formula	symmetry	functional	calculated energy band gap [eV]	experiment
C8H12N6NiO2S2	P21/c	hybrid DFT (HSE06)	5.27	-
Sr2Ca2Bi2Cu3O10	I4/mmm	DFT (r2SCAN)	0.00	-
TlV2S4	Imm2	hybrid DFT (HSE06)	0.79	-
Mn2O3F	Amm2	hybrid DFT (HSE06)	0.33	-
HgGaAlS4	I-4	hybrid DFT (HSE06)	2.85	-
TlAuUSe3	Cmcm	r2SCAN+rVV10	0.34	-
Li3Ag3ZnF8	R-3m	hybrid DFT (HSE06)	3.87	-
Cd3MnTe4	Pmm2	r2SCAN+rVV10	1.58	-
Ca2GeSe4	P2_1	hybrid DFT (HSE06)	2.43	-
MgMn6P4	P-6m2	DFT (r2SCAN)	0.00	-
K2LiCrBr6	P-3m1	hybrid DFT (HSE06)	3.00	-
pyrochlore Hg2Nb2O7	-	hybrid DFT (HSE06)	2.05	band gap = 1.8 eV (n-type electrode)
Ca3Ti8S16	C2/m	hybrid DFT (HSE06)	0.68	-
Ag3Bi3GeS8	R-3m	hybrid DFT (HSE06)	0.88	-
CaH2At2	C2/m	hybrid DFT (HSE06)	4.37	-
C14H28Co3N6O20P4	P-1	hybrid DFT (HSE06)	4.41	-